Computed values

At the r²SCAN level, a Si_Ge center (next to 2 Ge, 5 Hf and 4 Mo) in Hf5Mo5Ge6 [P321] (substitution level 1/12) shows a D(E) averaged from about 0.4 eV below to about 0.4 eV above EF of 0.609 states/eV per atom. According to vdW-DF3-opt1, a Sb_i^× center in In3Al3As4Sb2 [Cm] (36-atom simulation cell, with respect to the elemental phases) (remark: doubtful: it includes the strain energy of another functional's geometry) has an energy of formation of 2.74 eV. According to r²SCAN, the (1 1 0) facet of SnCoGe [F-43m] (film thickness 10.4 Å) (remark: doubtful: the k-mesh, or the interpolation on it, may be too coarse) has a D(E) averaged from about 0.2 eV below to about 0.2 eV above EF of 0.666 states/eV per atom. According to mBJ, ScIn2CrO6 [R3] has a maximum spin magnetic moment on a single atom of 2.744 μB. At the PET-MAD-S 1.6 (machine-learned potential) level, the (1 1 0) facet of RbCl2F [P4/mmm] (film thickness 11.2 Å) shows a surface energy of 0.12 J/m². According to HSE06, the (10-10) facet of MgAu4Zn2Al [R-3m] (film thickness 3.9 Å) (remark: doubtful: it includes the strain energy of another functional's geometry) has a surface energy of 0.96 J/m². At the r²SCAN level, Ti4Ag5Au [Amm2] shows a formation enthalpy of -0.02 eV per atom. At the r2SCAN+D3(BJ) level, HfP2O6F2 [P-3m1] shows an electron band mass of 0.97 m0. According to HSE06, the (10-10) facet of UHg2 [P6/mmm] (film thickness 17.6 Å) has a D(E) averaged from about 0.2 eV below to about 0.2 eV above EF of 0.451 states/eV per atom, a near-EF spin polarization of -4.12 % and a maximum spin magnetic moment on a single atom of 2.809 μB. According to PBEsol, a film with its surfaces parallel to the (11-20) planes of IrRhNi2Al4 (t_film ≈ 8 Å, surface ∥ parent {110}_cubic) has a lattice parameter a of 7.190 Å, a length of lattice vector b of 7.191 Å, a mean nearest-neighbour distance of 2.484 Å and a vertical distance between the top and bottom atoms of 6.435 Å. At the PET-OMat-S (machine-learned potential) level, Co substituting for Ir in BaIr2In9 [P6/mmm] (1 in 4) shows a substitution energy E_sub of 0.59 eV. At the r²SCAN level, a neutral Co vacancy in Mg2Rh5CoB2 [P4/mbm] (40-atom cell) shows a mean radial shift ⟨Δr⟩ of the defect's first neighbours (negative if inward) of -0.041 Å and a greatest distance moved by any host atom of 0.116 Å. According to PBEsol, a V_B^× center (site 1 of 4) in InB4N4P [R3m] (40-atom simulation cell, with respect to the elemental phases) has an energy of formation of 1.72 eV. At the TASK level, a neutral As vacancy in Na2ThAs2 [P-3m1] (45-atom cell) shows a total magnetic moment per cell of 0.990 μB and a maximum spin magnetic moment on a single atom of 0.067 μB. According to PBEsol, a V_W^× center in Ta3W2Fe [P4/mmm] (24-atom simulation cell, with respect to the elemental phases) has an energy of formation of 3.02 eV. According to HSEsol, the (1 0 0) facet of CaScPt2Al [I-4m2] (film thickness 12.5 Å) has a work function φ of 3.47 eV. According to HSE06, the (1 1 0) facet of VPdAu [I4mm] (film thickness 9.7 Å) has a work function φ of 4.57 eV. According to HSE06, the (1 0 0) facet of PbSn2S2Se [Cmc21] (film thickness 11.3 Å) has an ionization potential (IP) of 4.68 eV. According to r²SCAN, a Hf_Sn center in ordered chalcopyrite ZnSnP2 (substitution level 1/8) has a substitution energy E_sub of -1.03 eV. At the PBEsol+DMFT level, a Ni_Fe center in MnFeGa [I4mm] (20% Ni substitution) shows a largest long-lived d-shell local moment in the paramagnetic state of 1.039 μB and a largest instantaneous d-shell magnetic moment of 2.286 μB. At the LDA level, the (0 0 1) facet of Ba3Cu2Si4 [C2/m] (film thickness 8.7 Å) shows a calculated energy band gap of 0.00 eV. According to r²SCAN, the (1 0 1) facet of Hf5Fe4Cu [P4/mmm] (film thickness 9.1 Å) has a mean nearest-neighbour distance of 2.577 Å, a height difference between the highest and lowest nuclei in the film of 8.112 Å and a closest atom–atom distance of 2.447 Å. According to r²SCAN, the (110) surface of CuGaGe [F-43m] (10.2 Å film) has a D(E) averaged from about 0.2 eV below to about 0.2 eV above EF of 0.394 states/eV per atom. According to PBEsol+DMFT, the (010) surface of LaCuO3 [Ama2] (6.3 Å film) has a largest long-lived d-shell local moment in the paramagnetic state of 0.021 μB and a largest instantaneous d-shell magnetic moment of 0.809 μB.